We ran r²SCAN+rVV10 on monoclinic Cu1 K3 P2 S7 [P2_1/c, No. 14] and found that its shear modulus G is 7.2 GPa, its modulus of elasticity in tension is 19.6 GPa, its ν is 0.35, its crystal density is 2.43 g/cm3, its bulk modulus under hydrostatic loading is 21.7 GPa and its universal anisotropy is 6.4.
We ran r²SCAN+rVV10 on monoclinic Ca2 Sn3 Sr1 Te6 [C2/m, No. 12] and found that its shear modulus G is 25.1 GPa, its modulus of elasticity in tension is 62.8 GPa, its ν is 0.25, its crystal density is 5.37 g/cm3, its bulk modulus under hydrostatic loading is 42.0 GPa and its universal anisotropy is 1.9.